Mo2SSeTe2 (P3m1), +1% biaxial strain in the (0001) plane
functional: r2SCAN+rVV10
elastic strain energy: 2.592 meV atom⁻¹
mean in-plane normal stress in the tension-positive convention: 1.935 GPa

orthorhombic germanium selenide, -1% biaxial strain in the (100) plane
functional: DFT-LDA
elastic strain energy: 1.628 meV atom⁻¹
mean in-plane normal stress in the tension-positive convention: -1.233 GPa

wurtzite aluminum antimonide (#186), -0.75% biaxial strain in the (10-10) plane
functional: PET-MAD-S 1.6+D3(BJ) (machine-learned potential)
elastic strain energy: 1.017 meV atom⁻¹
mean in-plane normal stress in the tension-positive convention: -0.776 GPa

Sr2HfRuO6 (#123), -3% biaxial strain in the (110) plane
functional: SevenNet-l3i5 (machine-learned potential)
elastic strain energy: 28.30 meV atom⁻¹
mean in-plane normal stress in the tension-positive convention: -11.96 GPa

BiSbSe3, sheet, +4.8% biaxial strain in its plane
functional: r2SCAN meta-GGA
elastic strain energy: 34.97 meV atom⁻¹
mean in-plane stress (σ_xx + σ_yy)/2 (negative in compression): 3.718 N/m

Zr4SSe6Te (#156), -0.5% biaxial strain in the (0001) plane
functional: GFN1-xTB (tight binding)
remark: doubtful: it relaxed to a cell whose proportions differ from the given one's by over 8%
elastic strain energy: 0.295 meV atom⁻¹
mean in-plane normal stress in the tension-positive convention: -0.444 GPa

Ta3W2Cr3N4 (P4mm), +2.4% biaxial strain in the (001) plane
functional: PET-OMAD-S (machine-learned potential)
elastic strain energy: 26.78 meV atom⁻¹
mean in-plane normal stress in the tension-positive convention: 15.03 GPa

MgCdTi2O6 (#146), +2.4% uniaxial strain along [1-100], other dimensions held
functional: SevenNet-l3i5 (machine-learned potential)
elastic strain energy: 5.469 meV atom⁻¹
uniaxial tensile stress (negative in compression): 6.319 GPa

AuCuSn2 (#164), +3% uniaxial strain along [1-100]
functional: PET-MAD-S 1.6 (machine-learned potential)
elastic strain energy: 2.972 meV atom⁻¹
uniaxial tensile stress (negative in compression): 1.560 GPa

Sc5AlN6 (#12), +3% biaxial strain in the (001) plane, other dimensions held
functional: PET-OMat-S (machine-learned potential)
elastic strain energy: 29.19 meV atom⁻¹
mean in-plane normal stress in the tension-positive convention: 13.25 GPa

ordered Sn0.4Ge0.6Se (#12), +1% biaxial strain in the (001) plane
functional: PET-OMAD-S (machine-learned potential)
elastic strain energy: 1.459 meV atom⁻¹
mean in-plane normal stress in the tension-positive convention: 0.998 GPa

wurtzite InN (P63mc), -1.5% uniaxial strain along [0001]
functional: DFT (PBEsol)
elastic strain energy: 1.980 meV atom⁻¹
uniaxial tensile stress (negative in compression): -2.506 GPa